Simulation summary

Formula & System & Functional & Remark & min. Si-Si bond distance [Å] & Maximum bond distance r_max(Si–Si) [Å] & d(Si–Zr_ads) [Å] \\
\hline
(2×1)-reconstructed Si(100) surface with each dimer atom capped by one H & surface Si atom (bonded to 3 Si, and to Zr of the adsorbate; 0.2 Å above the adsorbate-free surface's top heavy atom) beside the adsorbed product of the step Si-H* + ZrCp(NMe2)3 → Si-Zr(C5H5)(NMe2)2* + HNMe2, coverage 0.85 per nm² & r²SCAN+rVV10 & the product may have lower forms & 2.39 & 2.42 & 2.86 \\